Calculated properties

We ran PBEsol on a lithium atom occupying a copper lattice site (site 3 of 3) in Sr₂LaCu₉ (C2/m) (1 out of 27) and found that its density of electronic states g(E) within roughly 0.4 eV on either side of the Fermi level is 0.531 states/eV per atom.
When Gd substituting for Nb in NbS (P3m1) (1 in 18) is calculated with optPBE-vdW, the density of electronic states g(E) within roughly 0.4 eV on either side of the Fermi level is 0.603 states/eV per atom, the spin polarization near the Fermi level is -4.47 %, the total spin magnetic moment of the cell is 6.673 Bohr magnetons and the maximum spin magnetic moment on a single atom is 6.699 Bohr magnetons.